Computed values

compound & case & functional & remark & initial-state O 1s binding-energy shift (relative to its element's mean in the defect-free film) [eV] & initial-state O 1s binding-energy shift (relative to the same atom without the defect) [eV] \\
\hline
amorphous In-Ga-Zn-O (In:Ga:Zn = 3:1:2) & O atom (bonded to 1 In, 1 Ga and 1 Zn; 3.92 Å from the defect) at an O vacancy holding one H (charge -1; as H on metal; the missing O was bonded to 3 In; nearest metals In at 1.5 Å, In at 2.2 Å, Ga at 2.5 Å, In at 2.7 Å and In at 3.5 Å) & DFT-r2SCAN & not checked against measurements; a learned potential made the glass; it may ionize in a larger cell; metals trap two of the electrons, and in HSE06 such forms are almost never as stable as charge +1; includes a lasting rearrangement of the glass; without the cell's charged background, about 0.2 eV higher per unit of positive charge; with the core hole its sign may differ & 0.00 & -0.08 \\
amorphous InGaZnO4 generated with a cooling rate of 3 K/ps & O atom (bonded to 1 In, 2 Ga and 1 Zn; 2.96 Å from the defect) at interstitial H (charge -1; as H on metal; nearest metals Zn at 1.6 Å, Zn at 1.8 Å, Ga at 2.8 Å, Ga at 3.0 Å and In at 3.1 Å) & DFT-r2SCAN & not checked against measurements; a learned potential made the glass; usually not the lowest form at this charge; without the cell's charged background, about 0.2 eV higher per unit of positive charge; with the core hole its sign may differ & 0.36 & 0.07 \\
amorphous In-Ga-Zn-O (In:Ga:Zn = 5:1:6) & O atom (bonded to 2 In and 2 Zn; 3.08 Å from the defect) at interstitial H (charge +1; as a hydroxyl; nearest metals Zn at 2.4 Å, Zn at 2.6 Å, In at 2.7 Å, In at 2.9 Å and Zn at 3.0 Å) & DFT-r2SCAN & not checked against measurements; a learned potential made the glass; without the cell's charged background, about 0.2 eV higher per unit of positive charge; with the core hole its sign may differ & 0.00 & 0.09 \\
amorphous In-Ga-Zn-O (In:Ga:Zn = 3:1:1) & O atom (bonded to 3 In and 1 Ga; to 2 In and 1 Ga without the defect; 3.95 Å from the defect) at an O vacancy holding one H (charge -1; as H on metal; the missing O was bonded to 2 In and 2 Zn; nearest metals Zn at 2.0 Å, In at 2.3 Å, In at 2.4 Å, Ga at 2.5 Å and Zn at 2.6 Å) & DFT-r2SCAN & not checked against measurements; a learned potential made the glass; it may ionize in a larger cell; metals trap two of the electrons, and in HSE06 such forms are almost never as stable as charge +1; without the cell's charged background, about 0.2 eV higher per unit of positive charge; with the core hole its sign may differ & -0.24 & 0.26 \\
amorphous In-Ga-Zn oxide (In:Ga:Zn = 4:2:3) & O atom (bonded to 3 In; 3.31 Å from the defect) at an O vacancy (charge 0; the missing O was bonded to 3 In; nearest metals In at 1.5 Å, In at 2.1 Å, In at 2.5 Å, Zn at 2.8 Å and Zn at 3.3 Å) & DFT-r2SCAN & not checked against measurements; a learned potential made the glass; with the core hole its sign may differ & -0.32 & -0.14 \\
amorphous In-Zn oxide (In:Zn = 1:3) & O atom (bonded to 1 In and 3 Zn; 3.90 Å from the defect) at interstitial H (charge -1; as a hydroxyl; nearest metals In at 2.3 Å, Zn at 2.4 Å, Zn at 2.6 Å, In at 2.7 Å and Zn at 2.7 Å) & DFT-r2SCAN & not checked against measurements; a learned potential made the glass; it may ionize in a larger cell; metals trap two of the electrons, and in HSE06 such forms are almost never as stable as charge +1; without the cell's charged background, about 0.2 eV higher per unit of positive charge; with the core hole its sign may differ & 0.35 & 0.27 \\
amorphous In-Ga-Zn oxide (In:Ga:Zn = 2:1:1) & O atom (bonded to 3 In; 3.98 Å from the defect) at interstitial H (charge +1; as a hydroxyl; nearest metals In at 2.6 Å, Ga at 2.6 Å, In at 2.7 Å, Ga at 2.8 Å and In at 2.8 Å) & DFT-r2SCAN & not checked against measurements; a learned potential made the glass; without the cell's charged background, about 0.2 eV higher per unit of positive charge; with the core hole its sign may differ & -0.26 & 0.12 \\
amorphous In-Zn mixed oxide with a molar In-to-Zn ratio of 1:2 & O atom (bonded to 2 In and 2 Zn; 3.70 Å from the defect) at an O vacancy (charge +2; the missing O was bonded to 1 In and 3 Zn; nearest metals In at 2.3 Å, Zn at 2.4 Å, Zn at 2.5 Å, Zn at 2.7 Å and Zn at 3.3 Å) & DFT-r2SCAN & not checked against measurements; a learned potential made the glass; without the cell's charged background, about 0.2 eV higher per unit of positive charge; with the core hole its sign may differ & 0.19 & 0.15 \\
amorphous In-Ga-Zn-O (In:Ga:Zn = 2:1:2) & O atom (bonded to 4 In; 3.43 Å from the defect) at an O vacancy holding two H (charge 0; as two H on metals; the missing O was bonded to 2 In, 1 Ga and 1 Zn; nearest metals Zn at 1.9 Å, In at 2.2 Å, Ga at 2.3 Å, In at 2.6 Å and Zn at 3.1 Å) & DFT-r2SCAN & not checked against measurements; a learned potential made the glass; includes a lasting rearrangement of the glass; with the core hole its sign may differ & 0.84 & 0.17 \\
amorphous In-Ga-Zn oxide (In:Ga:Zn = 1:1:4) & O atom (bonded to 1 In, 1 Ga and 1 Zn; 2.94 Å from the defect) at an O vacancy holding one H (charge +1; as H on metal; the missing O was bonded to 1 Ga and 2 Zn; nearest metals Zn at 1.9 Å, Ga at 1.9 Å, Zn at 2.3 Å, Zn at 3.5 Å and In at 3.6 Å) & DFT-r2SCAN & not checked against measurements; a learned potential made the glass; without the cell's charged background, about 0.2 eV higher per unit of positive charge; with the core hole its sign may differ & -0.20 & 0.18 \\
amorphous In-Ga-Zn-O (In:Ga:Zn = 5:1:3) & O atom (bonded to 2 In, 1 Ga and 1 Zn; to 3 In and 1 Ga without the defect; 3.68 Å from the defect) at an O vacancy holding two H (charge +2; as one H on metal and a hydroxyl; the missing O was bonded to 3 In and 1 Zn; nearest metals In at 2.1 Å, In at 2.1 Å, In at 2.6 Å, Zn at 2.7 Å and In at 3.6 Å) & DFT-r2SCAN & not checked against measurements; a learned potential made the glass; includes a lasting rearrangement of the glass; without the cell's charged background, about 0.2 eV higher per unit of positive charge; with the core hole its sign may differ & -0.18 & 0.04 \\
amorphous Ga-Zn mixed oxide with a molar Ga-to-Zn ratio of 1:1 & O atom (bonded to 1 Ga and 2 Zn; 2.51 Å from the defect) at interstitial H (charge +1; as a hydroxyl; nearest metals Zn at 2.3 Å, Zn at 2.4 Å, Zn at 2.5 Å, Zn at 2.8 Å and Zn at 3.2 Å) & DFT-r2SCAN & not checked against measurements; a learned potential made the glass; without the cell's charged background, about 0.2 eV higher per unit of positive charge; with the core hole its sign may differ & -0.67 & 0.37 \\
amorphous In-Ga-Zn-O (In:Ga:Zn = 3:2:1) & O atom (bonded to 3 In and 1 Zn; 2.99 Å from the defect) at an O vacancy (charge 0; the missing O was bonded to 2 In and 1 Ga; nearest metals In at 1.7 Å, In at 1.8 Å, Ga at 2.4 Å, In at 3.0 Å and Ga at 3.4 Å) & DFT-r2SCAN & not checked against measurements; a learned potential made the glass; with the core hole its sign may differ & 0.03 & 0.11 \\
amorphous In-Ga-Zn-O (In:Ga:Zn = 1:3:2) & O atom (bonded to 1 In and 2 Ga; 3.78 Å from the defect) at an O vacancy holding two H (charge +2; as one H on metal and a hydroxyl; the missing O was bonded to 2 In and 1 Ga; nearest metals Ga at 1.9 Å, In at 2.1 Å, In at 2.2 Å, Ga at 3.2 Å and Ga at 3.2 Å) & DFT-r2SCAN & not checked against measurements; a learned potential made the glass; without the cell's charged background, about 0.2 eV higher per unit of positive charge; with the core hole its sign may differ & 0.19 & 0.22 \\
amorphous In-Ga mixed oxide with a molar In-to-Ga ratio of 1:5 & O atom (bonded to 3 Ga; 3.35 Å from the defect) at interstitial H (charge +1; as a hydroxyl; nearest metals Ga at 2.5 Å, Ga at 2.5 Å, Ga at 2.7 Å, Ga at 2.8 Å and Ga at 3.1 Å) & DFT-r2SCAN & not checked against measurements; a learned potential made the glass; without the cell's charged background, about 0.2 eV higher per unit of positive charge; with the core hole its sign may differ & -0.16 & 0.18 \\
amorphous In-Ga mixed oxide with a molar In-to-Ga ratio of 1:2 & O atom (bonded to 3 Ga; 3.25 Å from the defect) at an O vacancy (charge 0; the missing O was bonded to 1 In and 2 Ga; nearest metals Ga at 1.6 Å, Ga at 1.7 Å, In at 2.2 Å, In at 3.3 Å and Ga at 3.5 Å) & DFT-r2SCAN & not checked against measurements; a learned potential made the glass; with the core hole its sign may differ & 0.34 & 0.07 \\